Formula; Space group; Case; Method; Remark; Result
antipolar orthorhombic (Pbca) ZrO2 with Cd on 3.12% of the cation sites and compensating vacancies on 1.56% of the O sites; -; stress-free, one quasi-random Zr31CdO63 cell; PBEsol; not checked against measurements; energy relative to the polar Pca21 phase -9.6 meV per formula unit
amorphous HfO2 with 6.7 OH per nm²; -; "reaction Hf(NEtMe)4 → HfC12H32N4(H)* (in which the surface's O-H bond parts, with what it took from the surface in brackets; Hf(NEtMe)4 = tetrakis(ethylmethylamido)hafnium) at a full inhibitor layer of trimethoxy(propyl)silane (bound by Si(nPr)(OMe)3 + H* → SiC5H13O2* + CH4O; 2.5 per nm²), less one molecule per cell,, 1.19 nm² cell"; ωB97M-V//r2SCAN+rVV10; "not checked against measurements; crowded by its periodic images; one patch of a glass that a learned potential made"; activation barrier (from the adsorbed state) 0.34 eV
an O vacancy near the interface of SiO2 on Si(001) (model 2); -; 5.0 Å into the amorphous SiO2 from interface 1, total charge 0, reaction: Si-Si + H2O → Si-OH + H-Si; r2SCAN+rVV10; "one path at one site in one model; may include a change elsewhere in the stack; not checked against measurements"; "forward barrier 1.35 eV; reverse barrier 2.97 eV; reaction energy (final less initial state) -1.62 eV"
2L InSe in the parallel AbbA BccB structure; -; vertical pressure P_z = 0.5 GPa, site labels in bottom-up order, uppercase anions; rev-vdW-DF2; not checked against measurements; "valence band maximum relative to the vacuum above -5.812 eV; conduction band minimum relative to the vacuum above -4.895 eV"
the transition state of the gas-phase reaction MoOF4 + Si(CH3)(OSiH3)3 → MoO(CH3)F3 + SiF(OSiH3)3; -; "singlet path; second reactant: a molecular model of a methyl; surface modeled: a low-k organosilicate"; ωB97X-V; another of the model's groups binds in the highest saddle, which may lie too low; "Si-F distance (forming bond) 1.81 Å; Si-F Mayer bond order (forming bond) 0.61"
clean NiSi(010) with adsorbed CH₃F, face indexed in Pnma with b the shortest axis; -; undissociated, 0.89 molecules/nm²; rev-vdW-DF2; "not checked against measurements; the thin slab distorts; the surface is metastable, as it has a lower form"; adsorption energy (negative if bound) -0.21 eV
theta-Al₂O₃; -; complex formed by a missing Al atom and a missing O atom, charge +2, spin 3/2, on the Al site with 4 O at a mean 1.77 Å and the O site with 3 Al at a mean 1.83 Å, about Cs symmetry, nucleus: Al with 6 O at 1.85 to 1.93 Å, part of the defect, 3.52 Å from the atom with the most spin; r2SCAN on HSE06 geometries; "the ground state is unsure; the isotropic part lacks core polarization"; "isotropic ²⁷Al hyperfine coupling a -16.9 MHz; axial ²⁷Al hyperfine coupling b (A∥ = a + 2b) 0.31 MHz"
reaction SiBr* + H* → HBr* + Si* on Si-terminated hexagonal MoSi2(10-11); -; -; rev-vdW-DF2; -; "Si-Br distance in the transition state (breaking bond) 3.26 Å; Br-H distance in the transition state (forming bond) 1.55 Å; magnitude of the transition state's imaginary frequency (rigid slab) 42 cm-1; net Bader charge on the adsorbate in the transition state -0.09 e; zero-point correction to the forward barrier -0.07 eV"
amorphous ternary oxide containing gallium and zinc in a mole ratio of 1 to 1; -; "Ga atom (bonded to 4 O; 3.71 Å from the defect) at an O vacancy holding two H (charge +2; as one H on metal and a hydroxyl; the missing O was bonded to 2 Ga and 2 Zn; nearest metals Ga at 1.8 Å, Zn at 2.6 Å, Zn at 2.9 Å, Ga at 3.0 Å and Zn at 3.1 Å)"; LAK on r2SCAN geometries; "such values missed their lab check; a learned potential made the glass; the sign means little, as η is near 1"; quadrupole coupling C_Q of ⁷¹Ga 11.5 MHz
SiH2(NMe2)2 adsorbed on Si(100)-(2×1), with one Cl on each dimer atom; -; undissociated, 0.85 molecules/nm²; r2SCAN+rVV10; -; shortest nonbonded distance from adsorbate H to surface Cl 2.88 Å
P-4m2 phase of Si₃Ge with aluminum substituted for 6.25% of its germanium atoms (7.5×10²⁰ dopants per cm³); -; chemically ordered alloy, periodic neutral impurities, r2SCAN lattice of the undoped host, spin-orbit coupling neglected; TASK on r2SCAN geometries; the same calculation in HSE06 missed its lab check; "optical effective mass of the holes 0.322 m_e; unscreened plasma energy 1.80 eV"
the reaction MoO2I2* → MoO2I* + I* on Mo(110); -; -; rev-vdW-DF2; "this method missed its lab check; it probably has a faster way to split"; "activation barrier from the adsorbed reactant 0.35 eV; energy of the transition state relative to the gas-phase reactant -5.93 eV"
Ge–Si bond oxidation in Ge(SiH₃)(OH)₂-SiH₃ (SiGe cluster model) by aqueous H₂O₂; -; 1 further explicit water, etchant at 1 mol/L, multistep oxidation; r2SCAN-D4/SMD//B3LYP-D4; "this method missed its lab check; ωB97M-V's barriers for Ge and SiGe are far above those from measured etch rates"; "Gibbs energy barrier at 25 °C (largest rise from the reactants or any minimum reached first) 89.8 kJ/mol; log10 of the Eyring rate per bond in s⁻¹ (25 °C, 1 mol/L of etchant) -2.9"
Si–Ge bond cleavage in SiH(GeH₃)₂-GeH₃ (a cluster model of SiGe) by HF in aqueous solution; -; plus 3 explicit H2O, etchant conc. 1 M, proceeding associatively; PBE0-D3(BJ)/SMD//B3LYP-D4; "this method missed its lab check; ωB97M-V's barriers for Ge and SiGe are far above those from measured etch rates"; "Gibbs energy barrier at 25 °C (largest rise from the reactants or any minimum reached first) 110.5 kJ/mol; log10 of the Eyring rate per bond in s⁻¹ (25 °C, 1 mol/L of etchant) -6.6"
3-atom Fe nucleus on a W(110) substrate; -; minimum-energy configuration found, non-reacted with the surface; RPBE; the same calculation in r2SCAN+rVV10 missed its lab check; "binding energy per atom against isolated adatoms (positive if bound) 0.10 eV; energy to detach one atom as an isolated adatom 0.17 eV; energy per atom relative to the bulk metal 0.13 eV; binding energy per atom against free atoms (positive if bound) 4.14 eV"
amorphous SiO₂ with 4.1×10¹⁴ OH/cm²; -; iodoethane adsorbed, cell footprint 1.45 nm², gas pressure set to 10 Pa; transition-state theory on ωB97M-V//r2SCAN+rVV10; "not checked against measurements; one patch of a glass that a learned potential made; the slab has a lower form"; log10 of the equilibrium fractional coverage by the intact molecule, ignoring reactions (250 °C) -5.8
amorphous In-Zn oxide (In:Zn = 2:1); -; "O atom (bonded to 3 In and 1 Zn; 3.20 Å from the defect) at an O vacancy holding one H (charge -1; as H on metal; the missing O was bonded to 3 In; nearest metals In at 1.5 Å, In at 2.1 Å, In at 2.4 Å, Zn at 2.4 Å and In at 3.6 Å)"; HSE06 on r2SCAN geometries; "such values missed their lab check; a learned potential made the glass; it may ionize in a larger cell; metals trap two of the electrons, and in HSE06 such forms are almost never as stable as charge +1; includes a lasting rearrangement of the glass"; quadrupole coupling C_Q of ¹⁷O -3.56 MHz
rutile SnO₂; P4₂/mnm; substitutional Cu impurity at the Sn site, lowest formation energy configuration for each q; HSEsol; not checked against measurements; "relaxation volume (charge -1, Fermi level at the valence band top) -4.7 Å³; relaxation volume (charge -1, Fermi level at the conduction band bottom) -13.3 Å³"
charge-compensated Mg-doped tetragonal ZrO₂ (P42/nmc) with Mg on 6.25% of cation sites and vacancies on 3.12% of O sites; -; stress-free, Zr₃₀Mg₂O₆₂ SQS supercell, one configuration; r2SCAN+rVV10; -; "density 5.886 g/cm³; effective polar phonon frequency 226 cm-1"
bare Ir(111); -; "surface Ir atom (bonded to 9 Ir, and to O of the adsorbate; 0.1 Å above the adsorbate-free surface's top heavy atom) beside intact adsorbed acetone, coverage 0.98 per nm²"; r2SCAN+rVV10; -; "shortest bond length Ir-Ir 2.71 Å; longest bond length Ir-Ir 2.75 Å; bond length Ir-O (to the adsorbate) 2.13 Å"
aqueous cleavage of the Si-O bond of Si(OH)2-O in the ring Si(OH)2O(Si(OH)2O)3 (a cluster model of SiO2) by water (helped by H3PO4); -; 3 added explicit waters, c(etchant) = 1 mol/L, associative path instead of the lowest path located; LC-ωPBE-D3(BJ)/SMD//B3LYP-D4; this method missed its lab check; Gibbs energy barrier at 25 °C (largest rise from the reactants or any minimum reached first) 89.1 kJ/mol
bare RuAl(110); -; "C atom (bonded to 3 H and C; one of 2 alike) of intact adsorbed SiH3(NEt2), coverage 1.00 per nm²"; r2SCAN on r2SCAN+rVV10 geometries; at best metastable, as a reacted form is lower; "Bader charge of C (ground state) -0.01 e; Bader charge of C (with the core hole, counting its charge) -1.15 e; adsorbate's gain of Bader electrons with the core hole (which overstates the charge transfer) 0.37"
Al at the coincidence boundary between Mo (110) and TiN (001); -; area per solute 0.84 nm², supercell with 12:10 surface cells, rotation angle 26.2°, in-plane strains in TiN of -1.9% and -4.1%; r2SCAN; "this method missed its lab check; an idealized interface, with no sites tried inside the TiN; the fracture surfaces are metastable"; "Rice-Wang change in the work of separation per solute atom (negative if embrittling) (solute on the TiN fracture surface) 1.91 eV; change in the work of separation per area (solute on the TiN fracture surface) 0.36 J/m²"
an O vacancy with added 2 H near the interface of amorphous SiO2 on amorphous InGaZnO4 (model 2); -; 1.2 Å into the amorphous InGaZnO4 from interface 1; HSE06; "one site in one model; one charge is only metastable; the glass itself may hold the carrier; the passivant doesn't stay bonded at the defect; the defect moves or rebonds away from this site; includes a wider rearrangement of the stack; an unsure charge correction; this method missed its lab check"; transition level above valence band of amorphous InGaZnO4 (+4/+2) 3.20 eV